Silicon substituting for hafnium paired with an oxygen monovacancy in baddeleyite-type HfO$_{2}$ (O site surrounded by 3 Hf atoms averaging 2.08 Å away, m$_{tot}$(q = -1) = 1 μB, m$_{tot}$(q = -2) = 0 μB) was studied in DFT-HSE06 (remark: the host also self-traps holes; such values missed their lab check), where its luminescence band width at 0 K for capture of a hole by the defect with charge -2 equals 0.46 eV.

Within HISS, selenium at a substitutional site paired with a fluorine interstitial in Si-I (total magnetic moment 0 μB for q = +1 and 1 μB for q = 0) (remark: it has rearranged away from the named sites; such values missed their lab check) is found to have a luminescence band width at 0 K for capture of a hole by the defect with charge 0 of 0.05 eV.

Iridium substituting for gallium in monoclinic Ga$_{2}$O$_{3}$ (Ga site surrounded by 6 O atoms averaging 2.00 Å away, m$_{tot}$(q = +1) = 1 μB, m$_{tot}$(q = 0) = 0 μB) was studied in HISS (remark: the host also self-traps holes; such values missed their lab check), where its luminescence band width at 0 K for capture of a hole by the defect with charge 0 equals 0.53 eV.

Technetium substituting for aluminum in wurtzite AlN (space group #186) (total magnetic moment 1 μB for q = +1 and 0 μB for q = 0) was studied in DFT-r2SCAN (remark: such values missed their lab check), where its 0 K emission peak width (FWHM) for capture of a CBM electron by the +1 charge state equals 0.47 eV and its luminescence band width at 0 K for capture of a hole by the defect with charge 0 equals 0.48 eV.

Ge on Si's site next to a vacancy of C in 4H-SiC (space group P63mc) (on the hexagonal site of Si and the quasi-cubic site of C, net spin 0 μB at charge +2 and 1 μB at charge +1) was studied in DD-r2SCAN (remark: such values missed their lab check), where its luminescence band width at 0 K for capture of a hole by the defect with charge +1 equals 0.40 eV.

Calcium substituting for gallium paired with cadmium substituting for gallium in wurtzite GaN (total magnetic moment 0 μB for q = 0 and 1 μB for q = -1) was studied in HISS (remark: the spin is unsure; may be a broken-symmetry spin state; such values missed their lab check), where its 0 K emission peak width (FWHM) for capture of a CBM electron by the 0 charge state equals 0.43 eV.